Crystal  Symmetry  Functional  Remark  Cell volume per atom [Å³/atom]
ZrSnGe2Si4O16  Cm, #8  MACE-MPA-0 (machine-learned potential)  -  9.6
K2SCl6  Fm-3m  HSE06  -  26.6
In2BP2As  Cm, #8  PBEsol  -  20.7
Ba5Ca  Amm2  LDA  doubtful: it relaxed to a cell whose proportions differ from the given one's by over 8%  45.7
VMoN2  Pmm2  r2SCAN  -  9.3
IrGeP  Pmn21  PBEsol  -  15.7
ZrWN2  P-6, #174  BEEF-vdW  -  11.9
K2PbSn2Se4  C2/m, #12  MACE-MPA-0 (machine-learned potential)  -  32.6
CdMg3Te4  Pmm2, #25  HSE06  -  34.1
ZnW2Cu12  C2/m, #12  PBEsol  -  12.3
strontium hafnate  Cmcm, #63  PBEsol  doubtful: two programs disagree under PBEsol  20.7
Nb3TeCl7  P-3m1, #164  rVV10  -  24.0